| crystal | case | theory | Bader charge on the reacting Ru atom in the transition state [e] | Bader charge on the reacting Hf atom in the transition state [e] | Bader charge on the reacting N atom in the transition state [e] |
|---|---|---|---|---|---|
| clean Ru(0001) surface | reaction HfCp(NMe2)3 → Hf(C5H5)(NMe2)2* + NMe2* (HfCp(NMe2)3 = (cyclopentadienyl)tris(dimethylamido)hafnium) at a full inhibitor layer of 1,3-dimethylimidazol-2-ylidene (bound by IMe → C5H7N2* + ½ H2; 3.8 per nm²), less one molecule per cell,, supercell area of 1.57 nm² | r2SCAN+rVV10 | 0.13 | 2.20 | -1.10 |